## Be4 Ga1 N1 O4 (space group Imm2)
r2SCAN meta-GGA results
mean atomic volume: 8 A^3/atom

## Cu9Sc5Se12 (space group Pm)
strained cells' stresses (r²SCAN+rVV10) results
longitudinal modulus C_L as entered in AMSET: 119 GPa